Task: estimate the HSE06 result for rhombohedral TaLi6RbO6 (R-3m).
Answer: theoretical band gap 6.1 eV

Task: estimate the HSE06 result for orthorhombic SrKI2Br (Cmcm).
Answer: theoretical band gap 4.8 eV

Task: estimate the HSE06 result for monoclinic WLiKO4 (Cc).
Answer: theoretical band gap 6.7 eV

Task: estimate the HSE06 result for tetragonal HgCu2O4 (I41/a).
Answer: theoretical band gap 1.6 eV

Task: estimate the HSE06 result for BiP2O7 (P21/c).
Answer: theoretical band gap 0.0 eV

Task: estimate the r2SCAN result for tetragonal Be12Fe (I4/mmm).
Answer: theoretical band gap 0.0 eV

Q: What does HSE06 give for tetragonal YbSrRb2As2 (P-4m2)?
A: The theoretical band gap is 1.3 eV.

Task: estimate the r2SCAN result for LiAgPdF6 (P-31c).
Answer: theoretical band gap 1.1 eV

Task: estimate the HSE06 result for MgIrNbO6 (P42nm).
Answer: theoretical band gap 1.6 eV

Task: estimate the HSE06 result for monoclinic MnLiF4 (P21/c).
Answer: theoretical band gap 3.7 eV

Task: estimate the HSE06 result for tetragonal AgDySe2 (I41md) (remark: 4f levels left out).
Answer: theoretical band gap 1.4 eV

Task: estimate the HSE06 result for SrLaCuTe2S (Cmcm).
Answer: theoretical band gap 1.3 eV